First-principles data

When the (001) surface of periclase (magnesia) (thickness t = 4.3 Å) is calculated with HSE06, the VBM depth below vacuum is 6.4 eV. Measurements on MgO (Fm-3m) find an ionisation energy of 6.7 eV (MIES).
When a neutral H vacancy in a sheet of LiOH (24-atom cell) is calculated with WC, the computed largest gap near EF is 3.763 eV and the computed occupied-unoccupied gap is 0.831 eV.